| crystal | symmetry | case | theory | remark | result |
|---|---|---|---|---|---|
| YCoSn | Pnma | (100) surface, 7.2 Å film | PBEsol+DMFT | - | largest lasting moment of a d shell in the paramagnet 0.309 μB; largest instantaneous moment of a d shell 1.467 μB; mass enhancement of the quasiparticles 1.341 |
| TiMoAl2 | Imm2 | (010) surface, 8.4 Å film | GGA-PBEsol | - | density of states within about 0.2 eV of the Fermi level 0.715 states/eV per atom |
| PbTe4Y2 (001) surface | C2/m | 20.4 Å thick film | GGA-PBEsol | - | ionization energy 5.40 eV |
| Sc2Zn2Sn | P4/mbm | neutral Sc-on-Zn antisite, 30-atom cell | r2SCAN+SOC | - | density of states within about 0.4 eV of the Fermi level 0.514 states/eV per atom |
| SeTe3Zr2 | P-3m1 | two-dimensional crystal, 2-layer-thick film | MS-B86bl | - | density of states within about 0.2 eV of the Fermi level 0.172 states/eV per atom |
| Al3Ni2Ru2Ti | Cm | Mo replacing Ti, on 1 of 4 sublattice sites | GGA-PBEsol | doubtful: it relaxed to a cell whose proportions differ from the given one's by over 8% | substitution energy 2.13 eV |
| O6Os2Sr (10-11) surface | P-31m | 3.4 Å thick film | GGA-PBEsol | - | electron affinity 4.29 eV |
| cubic CTi | - | Ce replacing Ti, on 1 of 16 sublattice sites | r²SCAN | - | substitution energy 4.32 eV |
| Al5CuFeLa | C2 | - | GGA-PBEsol | - | volume 17.1 Å³ per atom |
| cubic double perovskite Cl6Cs2InK | - | Hg replacing In, on 1 of 4 sublattice sites | r²SCAN | - | net spin moment of the cell 1 μB; largest spin moment on one atom 0.151 μB |
| Co2Cu5 (101) surface | I4/mmm | 10.0 Å thick film | r²SCAN | - | surface energy 2.04 J/m² |
| CoPd7 | Fm-3m | Zn replacing Pd (next to 2 Co and 10 Pd), on 1 of 28 sublattice sites | r²SCAN | - | lattice constant a 7.757 Å; mean distance from the doped site to its 12 nearest neighbours 2.721 Å; change in volume per atom -0.398 % |
| Ga2In2La3 (010) surface | C2/m | 6.2 Å thick film | optB88-vdW | - | density of states within about 0.2 eV of the Fermi level 0.968 states/eV per atom |
| K2NaSbCl6 | R3 | Sr substituting for K (site 2 of 2), 1 in 8 | HSE | doubtful: it includes the strain energy of another functional's geometry | substitution energy 0.09 eV |
| Y2ScGe2 | P4/mbm | (100) surface, 14.5 Å film | r2SCAN+SOC | doubtful: it includes the strain energy of another functional's geometry | surface energy 1.55 J/m² |
| TaMo5 | P-3m1 | (10-10) surface, 11.6 Å film | r2SCAN+D3(BJ)-ATM+SOC | - | density of states within about 0.2 eV of the Fermi level 0.661 states/eV per atom |
| UHg2 | P6/mmm | (10-10) surface, 13.2 Å film | HSE | - | work function 4.45 eV |
| O3Sr | Aea2 | - | HSE | - | lattice constant a 6.045 Å; lattice constant b 6.408 Å; lattice constant c 5.959 Å; density 3.902 g/cm³; mean distance to the nearest neighbour 1.701 Å; shortest distance between two atoms 1.425 Å |
| Ba2UCu2Se5 | C2/m | I substituting for Se (site 3 of 3), 1 in 15 | GGA-PBEsol | - | lattice constant a 13.95 Å; lattice constant b 4.170 Å; lattice constant c 9.616 Å; mean distance from the doped site to its 2 nearest neighbours 2.694 Å; change in volume per atom 1.855 % |
| Au5CuSn4 (110) surface | I4 | 17.8 Å thick film | HSE | - | computed band gap 0.00 eV |
| Co6GaGeSc8 | I4/mmm | - | MACE-MPA-0 (machine-learned potential) | - | transverse speed of sound in a polycrystal 2.863 km/s; elastic Debye temperature 377.2 K |
| CdCsF5K2 (100) surface | Immm | 8.7 Å thick film | HSE | - | ionization energy 7.05 eV |
| InGaSn2 | P4/mmm | Zn substituting for Ga, 1 in 8 | MS1 | doubtful: it includes the strain energy of another functional's geometry | substitution energy 0.61 eV |
| ZrSnS3Se | Imm2 | Pb substituting for Sn, 1 in 4 | r²SCAN | - | lattice constant a 7.436 Å; lattice constant b 7.540 Å; lattice constant c 10.77 Å; mean distance from the doped site to its 6 nearest neighbours 2.768 Å; change in volume per atom 1.710 % |
| MoSe3TeW | Pmm2 | neutral W vacancy defect (next to 4 Se and 2 Te), cell size N_atoms = 24 | LDA | - | computed gap between filled and empty levels 0.000 eV |
| Bi2Sb2SeTe5 | C2/m | neutral Bi vacancy defect, 30-atom cell, chemical potentials of the pure elements | LDA | doubtful: it includes the strain energy of another functional's geometry | formation energy 2.97 eV |
| FeMgO2 | P4/mmm | - | r²SCAN | - | density of states within about 0.4 eV of the Fermi level 0.510 states/eV per atom; spin polarisation near the Fermi level -99.98 %; largest spin moment on one atom 3.659 μB; energy of mixing from FeO and MgO in the Fm-3m structure 51.97 meV/atom |
| K2NaO9Ta3 | P-3m1 | - | DD-RSH-CAM | - | computed widest gap near the Fermi level 4.529 eV; computed gap between filled and empty levels 4.529 eV |
| Mg2ZnCdS3Se | P4/mmm | - | GGA-PBEsol | - | bulk modulus 81 GPa |
| Hf2S4Se2Zr | P-3m1 | neutral native Zr interstitial, cell size N_atoms = 36 | HSE06+D3(BJ) | - | computed gap between filled and empty levels 0.000 eV |
| RuSc2Zn2 | I4/mmm | Mg replacing Zn, on 1 of 10 sublattice sites | r²SCAN | - | substitution energy 0.27 eV |
| CsH6AsC2Se2 | C2/c | Ge replacing As, on 1 of 4 sublattice sites | HSEsol | - | computed widest gap near the Fermi level 1.850 eV; computed gap between filled and empty levels 1.558 eV; net spin moment of the cell 1 μB; largest spin moment on one atom 0.303 μB |